Calculated properties

| Crystal | Space group | Case | Functional | Result |
|---|---|---|---|---|
| rhombohedral BaLa$_{2}$O$_{4}$(01-12) surface | R-3m, no. 166 | - | r²SCAN+rVV10 | surface energy 0.97 J/m² |
| Zr4W3Mo3Re2 | R-3m | (01-15) surface | DFT-r2SCAN | surface energy 3.07 J/m² |
| orthorhombic Pt$_{5}$Cd$_{2}$AlSi$_{7}$ | Imm2, no. 44 | - | DFT-r2SCAN | density 9.29 g/cm³; energy above competing phases 6 meV/atom; cohesive energy 4.99 eV/atom; states at Fermi level 0.26 per eV per atom |
| Zr12As13 | P-3m1 | - | DFT-r2SCAN | mean surface energy of the equilibrium shape 0.61 J/m²; share of the equilibrium shape on its main form of face 64 %; flatness of the equilibrium shape 3.31; elongation of the equilibrium shape 1; sphericity of the equilibrium shape 0.70; formation energy of a 5 nm particle -1.114 eV per atom |
| tetragonal ScZrN$_{2}$ | P4/mmm, no. 123 | - | DFT-r2SCAN | bulk modulus 242 GPa |
| YThSi2 | P21/m | (010) surface | DFT-r2SCAN | work function 3.08 eV |
| orthorhombic Pt$_{3}$Bi$_{2}$Sb(130) surface | Cmcm, no. 63 | - | DFT-PBEsol | surface energy 0.71 J/m² |
| hexagonal BeWH$_{4}$CO$_{4}$ | P6$_{3}$mc, no. 186 | - | r²SCAN+rVV10 | hole self-trapping energy 0.30 eV; depth of the self-trapped hole's level 0.90 eV |